Simulation summary

Formula, Symmetry, Case, Theory, Remark, Result
RuNiSi, P-62m, "(10-10) facet, 17.3 Å thick film", r2SCAN, -, specific surface energy 2.20 J/m^2
ZrTiS3Se, P3m1, "As(S) (site 2 of 3), 1-in-12 replacement", r2SCAN, doubtful: it includes the strain energy of another functional's geometry, ΔE_sub 2.62 eV
TiTaGe2Si2, C2, "(100) facet, 4.2 Å thick film", PBE, doubtful: it includes the strain energy of another functional's geometry, specific surface energy 1.41 J/m^2
RhCo, R-3m, "(11-20) surface, 6.5 Å film", PBEsol, -, density of states within about 0.2 eV of the Fermi energy 1.510 states/eV per atom; spin polarization near E_F -22.03 %; largest atomic spin magnetic moment 1.926 Bohr magnetons